First-principles data

Q: What does vdW-DF2 give for a (101)-oriented film of Mg5PdAg4 (~13 Å thick ({510} of the parent cubic lattice))?
A: The DOS within ~0.2 eV of E_F is 0.333 states/eV per atom.

Q: What does r2SCAN give for a (100) slab of Ca2Pd2In3 (space group C2/m, monoclinic) (9.5 Å thin film)?
A: The DOS within ~0.2 eV of E_F is 0.555 states/eV per atom.

Task: estimate the r2SCAN result for the (010) surface of Cu2InSe2S (space group Cc) (11.7 Å film).
Answer: DOS within ~0.2 eV of E_F 0.624 states/eV per atom

Task: estimate the HSE03 result for Ti4Ru (space group R-3m, rhombohedral).
Answer: DOS within ~0.2 eV of E_F 0.612 states/eV per atom

Task: estimate the HSE06 result for a (100) slab of NiSn4 (space group P4/nbm, tetragonal) (6.3 Å thin film) (remark: doubtful).
Answer: DOS within ~0.2 eV of E_F 0.185 states/eV per atom

Task: estimate the PBEsol result for the (11-20) surface of Ti2NSb (space group P63/mmc) (8.0 Å film).
Answer: DOS within ~0.2 eV of E_F 0.660 states/eV per atom

Task: estimate the HSE06 result for a (110) slab of Ti2Rh (space group I4/mmm, tetragonal) (4.3 Å thin film).
Answer: DOS within ~0.2 eV of E_F 0.866 states/eV per atom

Q: What does WC give for Sc2W2C3 (space group C2/m, monoclinic)?
A: The DOS within ~0.2 eV of E_F is 0.333 states/eV per atom.

Task: estimate the r2SCAN result for a (100) slab of TaCo2Al5 (space group I4/mmm, tetragonal) (5.8 Å thin film).
Answer: DOS within ~0.2 eV of E_F 0.328 states/eV per atom and largest single-site spin moment (m_max) 1.365 μB

Q: What does HSE03 give for a (11-20) slab of Ni2CuAl2 (space group R3m, rhombohedral) (8.0 Å thin film)?
A: The DOS within ~0.2 eV of E_F is 0.380 states/eV per atom.

Task: estimate the PBEsol result for a (110)-oriented film of PdAuIn2 (roughly 12 Å in thickness, outermost In sites occupied by Cu) (remark: doubtful).
Answer: DOS within ~0.2 eV of E_F 0.343 states/eV per atom

Q: What does r²SCAN+D3(BJ)+SOC give for eta-AuSn4 (space group Ccce, orthorhombic)?
A: The DOS within ~0.2 eV of E_F is 0.394 states/eV per atom.

Q: What does HSE06 give for the (110) surface of SrCa2Al (space group P4mm) (8.2 Å film)?
A: The DOS within ~0.2 eV of E_F is 0.751 states/eV per atom.

Q: What does PBEsol give for a (10-11) slab of Ni2AuSn4 (space group R-3m, rhombohedral) (10.9 Å thin film)?
A: The DOS within ~0.2 eV of E_F is 0.379 states/eV per atom.

Q: What does HSE06 give for a (010)-oriented film of WPt2 (roughly 8 Å in thickness, outermost Pt sites occupied by Pd)?
A: The DOS within ~0.2 eV of E_F is 0.710 states/eV per atom.

Task: estimate the optB86b-vdW result for a (110) slab of Pd5Te (space group C2/m, monoclinic) (9.2 Å thin film).
Answer: DOS within ~0.2 eV of E_F 0.697 states/eV per atom